LDA (VWN) predicts that TaCo₂Ni [P4/mmm] (keeping the TaRh₂Ni lattice) has a density of electronic states g(E) within roughly 0.2 eV on either side of the Fermi level of 0.787 states/eV per atom, an average band velocity magnitude at EF of 1.964 10⁵ m/s, a spin polarization near EF of -65.41 % and a maximum atom-resolved spin moment of 0.464 Bohr magnetons.
WC gives ZrIrCoAl [F4̄3m] a density of electronic states g(E) within roughly 0.2 eV on either side of the Fermi level of 0.349 states/eV per atom, an average band velocity magnitude at EF of 3.884 10⁵ m/s, a spin polarization near EF of 75.18 % and a maximum atom-resolved spin moment of 0.967 Bohr magnetons.